| Crystal | Space group | System | Functional | Remark | Result |
|---|---|---|---|---|---|
| interstitial H near the interface of Si2N2O on Si(001) | - | 4.5 Å into the amorphous Si2N2O from interface 2, bonded to 1 N at charge +1, bonded to 1 N at charge -1 | r²SCAN | one site in one model; one charge is only metastable; its depth differs with its charge; the same calculation in HSE06 missed its lab check | transition level above valence band of Si (+1/0) 3.58 eV |
| monoclinic HfO2 | P21/c | N on O's site next to a vacancy of O, on the O site with 3 Hf neighbours at a mean 2.08 Å and the O site with 3 Hf neighbours at a mean 2.08 Å, net spin 0 μB at charge +3 and 1 μB at charge +2, in a metastable form at charge +2 | HISS | one charge is never the lowest (negative U) | mass-weighted displacement ΔQ between the charge states (+3/+2) 3.64 amu^½ Å; largest displacement of an atom between the charge states (+3/+2) 0.22 Å |